Computed values

compound; symmetry; method; mean atomic volume [A^3/atom]
LaIrSiP; P4/nmm, tetragonal; r2SCAN; 20.0
NiGe2; Cmce; r2SCAN; 14.8